First-principles data

Crystal & Space group & Case & Theory & Computed offset of the lowest direct gap above the band gap E$_g$ in a free-standing single layer [eV] & Single-layer E$_{vac}$ − E$_{VBM}$ (E$_{vac}$ − E$_F$ for a metal) [eV] & Vacuum level difference across the freestanding monolayer [eV] & Computed band gap shift of the free-standing single layer relative to the bulk [eV] & 2D magnetization M$_{2D}$ of a freestanding layer [μB per nm²] \\
\hline
SnP2S6 & R3 & - & vdW-DF-cx & 0.00 & 6.28 & 0.00 & 0.19 & 0 \\
As$_2$OS$_2$ & P$\bar{1}$, #2 & orbitals: As O S & r²SCAN+rVV10 & 0.00 & 5.88 & 0.00 & 0.74 & 0 \\